Computed values

a free-standing (010) film of 6 cation layers cut from polar orthorhombic (Pca21) Hf0.5Zr0.5O2, polar axis c, Hf and Zr in alternate planes, with 1 H2O taken up on each face per 27 Å² cell by HSE06 on r2SCAN+rVV10 geometries (remark: not checked against measurements; the bare film is only metastable; sensitive to the arrangement of H) → change in ionization potential relative to the bare film (from the bulk VBM, averaged over both surfaces) -0.81 eV
free-standing (011) slab of polar orthorhombic (Pca21) ZrO2 with 12 cation layers, polar c axis, OH⁻ groups added to the positive face and H⁺ ions to the negative face, 1 of each per 38 Å² surface cell by r2SCAN+rVV10 (remark: not checked against measurements; the bare film is only metastable; sensitive to the arrangement of H) → change in ionization potential relative to the bare film (from the bulk VBM, averaged over both surfaces) 0.20 eV